Simulation summary

[HSE06-D3(BJ)//r2SCAN+rVV10] amorphous MoO₃, OH coverage 4.1 nm⁻² (native MoOx model), reaction O-H* + Ru(tmm)(CO)3 → O-Ru(CO)3(tmm·H)* (Ru(tmm)(CO)3 = tricarbonyl(trimethylenemethane)ruthenium) at a full inhibitor layer of 3-hexyne (bound by hexyne + H* → C6H11*; 2.7 per nm²), 1.46 nm² cell (remark: not checked against measurements; a structure isn't fully relaxed; from a constrained structure, not a true saddle; one patch of a glass that a learned potential made): E_TS relative to the separated reactants = 1.39 eV, activation energy from the adsorbed state = 1.94 eV, shift of the transition-state energy by the inhibitor, inhibited less uninhibited surface, each at its best site = 1.40 eV
[r2SCAN+rVV10] a-SiO₂ with a surface OH coverage of 4.1 per nm², reaction [C6H5O3P]H* + MoCl5 → [C6H5O3P]MoCl4* + HCl at a full inhibitor layer of phenylphosphonic acid (bound by PhPO3H2 + OH* → PC6H6O3* + H2O; 3.4 per nm²), less one molecule per cell,, 1.45 nm² cell (remark: not checked against measurements; from a constrained structure, not a true saddle; one patch of a glass that a learned potential made; the products lie above the transition state; the slab has a lower form): E_TS relative to the separated reactants = -0.38 eV